DFT results

r²SCAN+rVV10 run on Si(110), with one H on each top Si atom, etch step (*Si)(*SiH)2SiH + H2O(g) → (*SiH)2SiH(OH) + *SiH (H2O breaking the Si-Si back bond), 1.25 nm² cell (remark: its k-points omit Γ, so the gap may be too wide) finished: HOMO level of the slab before the etch step (E_vac = 0) = -5.31 eV, E_LUMO − E_vac of the slab before reaction = -3.23 eV
r²SCAN+rVV10 run on F-modified monoclinic HfO2(001) carrying 7.6 bridging F per nm², after each of 1.9 O per nm² was replaced by 2 F, 1.05 nm² cell (remark: the starting surface has a lower form) finished: vacuum-referenced valence-band maximum (VBM) of the slab = -8.77 eV, vacuum-aligned CBM energy of the slab = -4.03 eV
r²SCAN+rVV10 run on α-cristobalite SiO2(101) with 4.9 single silanols per nm², after adsorbing 2.5 HCl per nm², 1.63 nm² cell finished: vacuum-referenced valence-band maximum (VBM) of the slab = -7.65 eV, vacuum-aligned CBM energy of the slab = -2.17 eV
r²SCAN+rVV10 run on MoS2 monolayer with F on 1.4 S sites per nm², 1.40 nm² cell finished: vacuum-referenced valence-band maximum (VBM) of the slab = -5.16 eV, vacuum-aligned CBM energy of the slab = -4.55 eV
r²SCAN+rVV10 run on initially bare GaAs(110), after adsorbing 1.5 Cl per nm², 1.35 nm² cell (remark: this method missed its lab check on level shifts) finished: vacuum-referenced valence-band maximum (VBM) of the slab = -5.59 eV, vacuum-aligned CBM energy of the slab = -4.43 eV
r²SCAN+rVV10 run on β-Si3N4(0001) with 6.0 × 10¹⁴ NH2/cm² and 6.0 × 10¹⁴ NH/cm², etch step (*N)2(*NH)Si(OH) + HF(g) → (*N)2(*NH)SiF + H2O(g) (HF replacing OH), 1.50 nm² cell finished: HOMO level of the slab before the etch step (E_vac = 0) = -4.49 eV, E_LUMO − E_vac of the slab before reaction = -0.58 eV, dipole change Δμ per cell along the outward surface normal (TS minus starting surface) = 0.11 e Å
r²SCAN+rVV10 run on H-terminated Ge(110) (one H per surface Ge atom), etch step (*Ge)(*GeH)2GeF + H2O(g) → (*Ge)(*GeH)GeF(OH) + *GeH2 (H2O breaking the Ge-Ge chain bond), 1.36 nm² cell (remark: its k-points omit Γ, so the gap may be too wide) finished: HOMO level of the slab before the etch step (E_vac = 0) = -5.18 eV, E_LUMO − E_vac of the slab before reaction = -3.05 eV
r²SCAN+rVV10 run on H-terminated Si0.5Ge0.5(100)-(2×1) (one H per dimer atom), inhibitor layer of (dimethylamino)trimethylsilane (bound by SiMe3(NMe2) + H* → SiC3H9* + C2H7N), 1.22 nm² cell, 0.8 molecules per nm² (remark: this layer may not form) finished: slab E_HOMO (vacuum level = 0) = -4.71 eV, slab CBM position on the absolute (vacuum) energy scale = -3.04 eV